Simulation summary

| crystal | symmetry | functional | shear modulus μ [GPa] | Young modulus [GPa] | negative ratio of transverse to axial strain | volumetric mass density [g/cc] | K [GPa] | universal anisotropy factor A_U |
|---|---|---|---|---|---|---|---|---|
| AgCl4Cu2Rb | I222 | r2SCAN+rVV10 | 6.8 | 18.2 | 0.33 | 3.85 | 17.4 | 0.40 |